Computed values

low-cristobalite SiO2(101) with 4.9 single silanol groups per square nanometre, reaction O-AlEt2* + OH → O-AlEt(OH)* + Et (ligand's substitution by a radical; following O-H* + AlEt3 → O-AlEt2* + C2H6; the grafted Al is bonded to one O and one OH of the surface), 1.63 nm² surface cell by r²SCAN+rVV10 → net charge of the reacting Al atom from Bader analysis of the transition state 2.47 e, net charge of the reacting C atom from Bader analysis of the transition state -0.25 e, net charge of the reacting O atom from Bader analysis of the transition state -1.40 e
β-Si3N4(0001) functionalized with 6.0 NH2 and 6.0 NH per square nanometer, reaction N-H* + AlHMe2 → N-AlMe2* + H2 (first ligand exchange), 1.50 nm² supercell by r²SCAN+rVV10 (remark: charges from the smooth valence density) → atoms-in-molecules (Bader) charge on the reacting aluminum in the activated complex 2.31 e